compound & symmetry & functional & density of states within about 0.2 eV of the Fermi level [states/eV per atom] & mean Fermi velocity [10⁵ m/s] \\
\hline
AuGa3 & Amm2 & r2SCAN & 0.329 & 11.05 \\